Zr3NbSe8 (Pmm2) was studied in PBE+D3(BJ), where its DOS near EF (about ±0.4 eV) equals 0.469 states/eV per atom. Within DFT-LDA, Ga8CuY2 (P4/mmm) (+1% uniaxial deformation along [100]) is found to have a DOS near EF (about ±0.4 eV) of 0.371 states/eV per atom. Within DFT (r2SCAN), Mo3NbN4 (P-6m2) ((0001) plane strained biaxially by -0.5%) (remark: doubtful: the average over energy may be far from the value at the Fermi level itself, and can even change the other way) is found to have a DOS near EF (about ±0.4 eV) of 0.439 states/eV per atom. Within DFT (PBEsol), Pb3P2As4I4 (P3m1) (using the Ba3P2As4I4 cell parameters) (remark: doubtful: the average over energy may be far from the value at the Fermi level itself, and can even change the other way) is found to have a DOS near EF (about ±0.4 eV) of 0.585 states/eV per atom. When unstrained Fe3O4 (Fd-3m) is measured, the ordered moment is 3.82 μB (for Fe, A site, polarized neutron diffraction). Within TPSS, Fe3O4 (Fd-3m) ((110) plane strained biaxially by -1.6%) (remark: not the ground state) is found to have a DOS near EF (about ±0.4 eV) of 0.696 states/eV per atom, a spin polarisation near the Fermi level of -95.22 % and a highest spin magnetic moment among all atomic sites of 3.490 Bohr magnetons. Within DFT (PBE), PbNi3PtSi (P3m1) (using the PtNi3GeSi cell parameters) is found to have a DOS near EF (about ±0.4 eV) of 0.481 states/eV per atom. Within rSCAN, HfZrN2 (Cm) is found to have a DOS near EF (about ±0.4 eV) of 0.308 states/eV per atom. ZnPt2Se3 (P-3m1) was studied in DFT (PBE), where its DOS near EF (about ±0.4 eV) equals 0.141 states/eV per atom.